DFT results

trigonal Rb3Ca2HgF9 [P-3m1] / DFT (r2SCAN) / effective mass of conduction electrons within the a–b plane: 1.1 m_e / effective electron mass in the c direction: 1.2 m_e
monoclinic Li2MgVO4 [P2/m] / r²SCAN+U / electron m* at 12° relative to [10−1]: 3.0 m_e / electron m* at 12° relative to [101]: 7.3 m_e / electron effective mass along the b axis: 11 m_e
monoclinic YPdF7 [P21/c] / DFT (r2SCAN) / electron effective mass at 8° from the c axis: 2.8 m_e / effective mass of electrons at an angle of 8° to the normal of the (100) plane: 11 m_e / electron effective mass along the b axis: 13 m_e
monoclinic Li2MnCl6 [P21/c] / r²SCAN+U / effective mass of electrons at an angle of 11° to the normal of the (100) plane: 5.5 m_e / electron effective mass along the b axis: 7.4 m_e / electron effective mass at 11° from the c axis: 9.9 m_e